Computed values

## Mo(110) surface with a 1/2 ML (2×1) oxygen overlayer in threefold sites, surface Mo atom (bonded to O and 10 Mo, and to Cl of the adsorbate; 1.1 Å below the adsorbate-free surface's top heavy atom; one of 2 alike) beside intact adsorbed MoCl5, coverage = 0.89/nm2
r2SCAN+rVV10 results
remark: partly dissociated, with a bond stretched by over 18%; at best metastable, as a reacted form is lower
molybdenum–oxygen bond length: 2.07 Å
shortest Mo–Mo bond length: 2.62 Å
maximum bond distance r$_{max}$(Mo–Mo): 3.22 Å
d(Mo–Cl_ads): 2.65 Å